Relaxed structures from a DFT study of the etch step (*O)3SiF + HF(g) + H2O(g) → (*O)2SiF2 + *OH + H2O(g) (HF breaking the Si-O back bond, with H2O as the proton's relay) on α-cristobalite SiO2(101) with 4.9 NH2 per nm²

They can include metastable forms, forms that only their symmetry keeps from distorting, and reference structures, such as a clean host or a free molecule. Many lattices were held, and may come from another functional. Learned potentials proposed many of the starting structures, and made any amorphous part.

A slab (2 F, 25 H, 7 N, 57 O and 32 Si atoms), relaxed in r2SCAN+rVV10 with the first 40 atoms held:
123
Lattice="12.8567 0 0 -2.0524 12.6918 0 0 0 22.5" pbc="T T F"
H 7.08 2.814 6
H 3.353 5.987 6
H -0.375 9.16 6
H 8.755 12.333 6
H 1.73 0.184 6.474
H 10.859 3.357 6.474
H 7.132 6.53 6.474
H 3.405 9.703 6.474
O 5.86 1.102 7.332
O 2.133 4.275 7.332
O 11.262 7.448 7.332
O 7.535 10.621 7.332
Si 6.589 2.542 7.355
Si 2.862 5.715 7.355
Si -0.866 8.888 7.355
Si 8.264 12.061 7.355
Si 2.254 0.295 7.843
O 9.267 0.518 7.774
Si 11.383 3.467 7.843
O 5.539 3.691 7.774
Si 7.656 6.64 7.843
O 1.812 6.864 7.774
Si 3.929 9.813 7.843
O 10.941 10.037 7.774
O 0 2.816 7.898
O 9.129 5.989 7.898
O 5.402 9.162 7.898
O 1.675 12.335 7.898
Si 5.232 0.017 8.345
O 2.383 1.84 8.29
Si 1.505 3.19 8.345
O 11.512 5.013 8.29
Si 10.634 6.363 8.345
O 7.785 8.186 8.29
Si 6.907 9.536 8.345
O 4.058 11.358 8.29
O 7.806 2.577 8.414
O 4.078 5.75 8.414
O 0.351 8.923 8.414
O 9.481 12.096 8.414
Si 9.103 1.72 8.846
Si 5.374 4.889 8.85
Si 1.651 8.066 8.85
Si 10.779 11.24 8.849
O 10.408 2.673 8.866
O 6.68 5.846 8.868
O 2.956 9.021 8.866
O -0.772 12.191 8.868
O 5.288 0.645 9.83
O 1.552 3.827 9.824
O 10.655 6.98 9.841
O 6.935 10.181 9.826
O 8.898 1.122 10.331
O 5.154 4.294 10.335
O 1.46 7.495 10.345
O 10.566 10.673 10.348
Si 4.688 0.403 11.305
O 0.19 2.159 11.311
Si 0.969 3.578 11.305
Si 10.11 6.711 11.334
O 5.634 8.473 11.326
Si 6.37 9.907 11.304
O 1.876 11.673 11.322
O 9.357 5.29 11.382
O 3.665 1.595 11.658
O -0.04 4.773 11.683
O 9.062 7.89 11.727
O 5.317 11.058 11.724
Si 9.509 1.306 11.818
Si 5.764 4.435 11.827
Si 2.046 7.663 11.845
Si -1.665 10.843 11.833
O 10.975 0.639 11.908
O 7.229 3.764 11.888
O 3.527 7.023 11.942
O -0.204 10.176 11.896
O 9.627 2.851 12.249
O 5.889 5.99 12.253
O 2.161 9.213 12.294
O -1.558 12.389 12.29
O 5.896 0.436 12.392
Si 12.48 1.065 12.362
O 2.171 3.596 12.385
Si 8.716 4.194 12.391
O 11.312 6.777 12.409
Si 5.055 7.366 12.359
O 7.595 9.972 12.362
Si 1.299 10.585 12.38
O 8.515 0.52 12.832
Si 3.468 2.724 12.813
Si -0.24 5.908 12.831
Si 8.903 9.114 12.755
Si 5.156 12.28 12.764
O 4.788 3.667 12.869
O 1.07 6.869 12.854
O 10.202 10.051 12.856
N -0.223 1.727 13.927
N 8.609 4.827 13.949
N 5.306 7.978 13.941
N 1.434 11.241 13.928
H 12.28 2.673 14.059
H 4.936 8.903 14.138
H 1.294 12.233 14.087
F 4.977 11.666 14.214
N 3.2 2.01 14.329
N -0.531 5.202 14.346
H 9.339 5.383 14.386
H 7.656 8.09 14.411
N 8.615 8.455 14.364
H 2.234 1.918 14.621
H 8.096 4.31 14.649
H 12.349 1.149 14.707
H 5.058 7.361 14.705
H 9.394 7.587 14.771
H 1.219 10.698 14.75
H 0.276 4.953 14.902
H 11.64 5.699 14.914
H 3.823 2.18 15.102
H 8.719 9.153 15.107
F 10.148 6.849 15.338
H 10.329 8.229 16.419
O 10.15 9.137 16.735
H 10.111 9.072 17.692
